DFT results

Hf₂CrAg (space group P4/mmm); MACE-MPA-0 (machine-learned potential); average volume per atom: 18 Å^3/atom